{"compound": "Gd4C2Cl3", "space_group": "Pnma", "method": "r2SCAN", "formation energy [eV per atom]": -1.5}
{"compound": "YIr₂Ga₃ intermetallic", "space_group": "Cmcm", "method": "r2SCAN", "absorption of a small sphere in water (400 to 700 nm) [μm²/μm³]": 19, "absorption of a small sphere in water (700 to 1350 nm) [μm²/μm³]": 5.6}
{"compound": "Sr₈Pt₂Au₃ intermetallic", "space_group": "Cmmm", "method": "r2SCAN", "colour CIELAB (L*)": 80, "colour CIELAB (a*)": 1, "colour CIELAB (b*)": 18, "colour CIELAB (C*)": 18}
{"compound": "Ca₆MgZn₂ intermetallic", "space_group": "Immm", "method": "r2SCAN", "volume [Å³ per atom]": 33}